Relaxed structures from a DFT study of these cases:
- a 2-atom Ag cluster on monolayer 1T-SnS2
- a single Ag adatom on monolayer 1T-SnS2
- a 3-atom Ag cluster on monolayer 1T-SnS2
- a 4-atom Ag cluster on monolayer 1T-SnS2
- a 5-atom Ag cluster on monolayer 1T-SnS2
- a 6-atom Ag cluster on monolayer 1T-SnS2

They can include metastable forms and reference structures, such as a clean host or a free molecule. Learned potentials proposed many of the starting structures, and made any amorphous part.

A slab (Ag6S32Sn16), relaxed in r2SCAN+rVV10:
54
Lattice="14.6212 0 0 7.3106 12.6623 0 0 0 21.4" pbc="T T F"
S 7.366 8.433 1.944
S 18.263 8.38 1.865
S 16.423 11.627 1.903
S 20.156 11.661 1.941
S 7.289 2.126 1.964
S 10.984 2.158 1.972
S 5.487 5.243 1.958
S 9.168 5.293 1.978
S 12.792 5.285 2.042
S 16.41 5.256 2.042
S 10.981 8.433 2.033
S 14.583 8.418 2.022
S 12.761 11.584 2.033
S 3.623 2.095 2.054
S 14.606 2.119 2.085
S 9.135 11.594 2.073
Sn 10.958 0.036 3.32
Sn 5.492 9.465 3.262
Sn 16.451 9.488 3.311
Sn 7.287 0.021 3.401
Sn 9.124 3.201 3.43
Sn 3.669 6.3 3.399
Sn 7.326 6.306 3.419
Sn 0.014 0.005 3.519
Sn 3.652 0.002 3.542
Sn 5.479 3.162 3.474
Sn 12.779 3.205 3.523
Sn 10.965 6.332 3.521
Sn 14.595 6.311 3.526
Sn 9.173 9.463 3.499
Sn 12.769 9.488 3.523
Sn 1.826 3.163 3.553
S 18.307 10.52 4.794
S 9.141 1.053 4.9
S 7.316 4.23 4.929
S 5.48 7.396 4.868
S 16.525 7.439 4.946
S 14.701 10.587 4.943
S 1.818 1.048 5.022
S 5.514 1.058 4.959
S 12.741 1.052 4.99
S 3.676 4.247 4.961
S 10.941 4.222 4.975
S 14.611 4.227 5.02
S 9.117 7.372 4.963
S 12.798 7.393 5.006
S 7.262 10.532 4.958
S 10.963 10.543 5.007
Ag 18.213 8.453 6.585
Ag 16.315 11.647 6.629
Ag 20.256 10.423 6.841
Ag 11.389 0.206 6.983
Ag 18.06 10.666 8.432
Ag 5.143 8.551 8.769

A slab (Ag6S32Sn16), relaxed in r2SCAN+rVV10:
54
Lattice="14.6212 0 0 7.3106 12.6623 0 0 0 21.4" pbc="T T F"
S 7.361 8.476 1.945
S 3.659 2.094 2.013
S 7.306 2.093 2.033
S 10.971 2.111 1.999
S 14.6 2.115 1.982
S 5.508 5.188 1.959
S 9.132 5.267 1.986
S 12.788 5.253 1.979
S 16.436 5.267 1.983
S 10.99 8.465 1.983
S 14.61 8.454 2.009
S 18.218 8.511 1.961
S 9.171 11.617 1.986
S 12.802 11.614 2.037
S 16.431 11.612 2.033
S 20.094 11.604 1.991
Sn 14.623 0.016 3.448
Sn 16.415 3.143 3.449
Sn 3.656 6.331 3.372
Sn 7.311 6.331 3.383
Sn 10.982 6.324 3.442
Sn 14.585 6.312 3.445
Sn 5.483 9.498 3.39
Sn 9.168 9.514 3.41
Sn 7.311 0.001 3.519
Sn 10.969 0.023 3.479
Sn 5.479 3.135 3.466
Sn 9.162 3.155 3.475
Sn 12.787 3.161 3.484
Sn 12.793 9.5 3.489
Sn 16.42 9.509 3.464
Sn 10.968 12.661 3.493
S 1.816 1.057 4.943
S 12.799 1.067 4.947
S 10.979 4.221 4.943
S 14.613 4.217 4.935
S 5.489 7.39 4.933
S 12.789 7.376 4.938
S 10.952 10.543 4.948
S 5.478 1.066 4.974
S 9.155 1.065 4.968
S 3.65 4.153 4.957
S 7.343 4.191 4.975
S 9.166 7.424 4.953
S 16.387 7.421 4.956
S 14.626 10.544 4.972
S 7.352 10.557 4.958
S 18.269 10.592 4.98
Ag 7.398 8.463 6.596
Ag 17.895 7.746 6.903
Ag 4.604 5.294 6.951
Ag 7.268 5.718 7.056
Ag 19.637 9.807 7.054
Ag 5.569 7.441 8.368

A slab (Ag6S32Sn16), relaxed in PBEsol:
54
Lattice="14.5828 0 0 7.2914 12.629 0 0 0 21.3437" pbc="T T F"
S 18.213 8.356 1.837
S 7.27 2.122 1.943
S 5.473 5.224 1.929
S 7.353 8.415 1.924
S 16.383 11.599 1.884
S 20.114 11.642 1.927
S 3.611 2.086 2.033
S 10.959 2.153 1.959
S 16.363 5.24 2.023
S 9.143 5.276 1.954
S 12.762 5.273 2.024
S 10.954 8.412 2.013
S 14.542 8.393 2.007
S 12.723 11.553 2.016
S 14.565 2.104 2.082
S 9.103 11.564 2.07
Sn 5.478 9.442 3.242
Sn 10.933 0.037 3.313
Sn 16.409 9.461 3.295
Sn 7.268 0.024 3.385
Sn 9.1 3.193 3.422
Sn 3.662 6.281 3.378
Sn 7.307 6.288 3.401
Sn 0.013 0.004 3.535
Sn 3.642 0.003 3.538
Sn 1.822 3.153 3.544
Sn 5.462 3.153 3.46
Sn 12.744 3.204 3.52
Sn 10.934 6.313 3.503
Sn 14.556 6.293 3.522
Sn 9.153 9.433 3.496
Sn 12.732 9.462 3.515
S 18.257 10.483 4.79
S 9.119 1.044 4.905
S 7.295 4.222 4.92
S 5.461 7.379 4.86
S 16.495 7.424 4.944
S 14.667 10.565 4.939
S 1.82 1.05 5.033
S 5.499 1.055 4.955
S 12.701 1.059 5.003
S 3.666 4.237 4.953
S 10.905 4.219 4.975
S 14.576 4.219 5.023
S 9.092 7.343 4.957
S 12.758 7.371 5.002
S 7.236 10.495 4.969
S 10.938 10.515 5.01
Ag 18.189 8.422 6.501
Ag 16.291 11.609 6.526
Ag 20.193 10.376 6.781
Ag 11.37 0.184 6.904
Ag 17.999 10.628 8.344
Ag 5.095 8.531 8.72

A slab (Ag6S32Sn16), relaxed in rev-vdW-DF2:
54
Lattice="14.7316 0 0 7.3658 12.7579 0 0 0 21.5616" pbc="T T F"
S 18.398 8.445 1.864
S 7.424 8.5 1.946
S 16.549 11.713 1.908
S 20.312 11.755 1.949
S 7.34 2.14 1.966
S 11.068 2.175 1.976
S 5.526 5.278 1.955
S 9.237 5.332 1.976
S 12.889 5.325 2.046
S 16.531 5.291 2.047
S 11.068 8.498 2.037
S 14.695 8.483 2.032
S 12.853 11.672 2.044
S 3.647 2.107 2.066
S 14.719 2.13 2.101
S 9.201 11.684 2.092
Sn 11.042 0.038 3.344
Sn 5.532 9.539 3.279
Sn 16.579 9.559 3.338
Sn 7.343 0.021 3.424
Sn 9.191 3.226 3.45
Sn 3.697 6.348 3.414
Sn 7.382 6.351 3.433
Sn 5.518 3.185 3.5
Sn 11.047 6.379 3.543
Sn 9.248 9.53 3.525
Sn 0.013 0.006 3.561
Sn 3.68 0.003 3.581
Sn 1.841 3.186 3.586
Sn 12.874 3.233 3.551
Sn 14.703 6.356 3.55
Sn 12.864 9.559 3.552
S 18.446 10.594 4.841
S 9.207 1.062 4.945
S 5.521 7.448 4.905
S 5.557 1.066 5.008
S 12.833 1.068 5.041
S 3.704 4.283 5.005
S 7.371 4.264 4.969
S 11.019 4.259 5.018
S 9.186 7.423 5.004
S 16.659 7.497 4.99
S 7.312 10.607 5.009
S 14.82 10.672 4.99
S 1.832 1.058 5.081
S 14.721 4.263 5.069
S 12.893 7.447 5.051
S 11.049 10.619 5.059
Ag 18.381 8.485 6.605
Ag 16.461 11.751 6.641
Ag 20.43 10.464 6.892
Ag 11.51 0.211 7.033
Ag 18.203 10.744 8.473
Ag 5.164 8.588 8.849
